DFT results

Task: estimate the BEEF-vdW result for In incorporated on the Ag sublattice in Ag₂Mg₉Sr (P6/mmm, No. 191) (1 of 12 replaced).
Answer: density of states N(E) averaged over approximately E_F ± 0.4 eV 0.399 states/eV per atom

Task: estimate the r²SCAN result for a neutral Ir antisite on the La site in FeGe₃Ir₄La₂ (P-4m2, No. 115) (30-atom simulation cell) (remark: not the ground state).
Answer: density of states N(E) averaged over approximately E_F ± 0.4 eV 0.573 states/eV per atom, near-E_F spin polarization -21.49 %, net spin magnetization integrated over the cell 9.641 μB and maximum local spin moment 3.182 μB

Task: estimate the r²SCAN result for AlAu₂Zn₂ (P2/c, No. 13).
Answer: density of states N(E) averaged over approximately E_F ± 0.4 eV 0.276 states/eV per atom

Task: estimate the r2SCAN+rVV10+SOC result for CaPt₈Y₃ (P3m1, No. 156).
Answer: density of states N(E) averaged over approximately E_F ± 0.4 eV 0.588 states/eV per atom